Computed values

An O atom (bonded to 2 Ga and 2 Zn at 1.88 to 2.08 Å) in InGaZnO₄ in the amorphous phase (defect-free, quenched sample 4) was studied in r2SCAN (remark: such values missed their lab check; a learned potential made the glass), where its quadrupole coupling C_Q of ¹⁷O equals 2.30 MHz and its field-gradient asymmetry η equals 0.43.